{"formula": "Al3CuNiPdY3", "sg": "P3, no. 143", "case": "Pd_{Al}⁰ defect, 27-site supercell, all Δμ = 0 relative to the elemental phases", "xc": "HSE06", "remark": "doubtful: it includes the strain energy of another functional's geometry", "ΔEf [eV]": -0.29}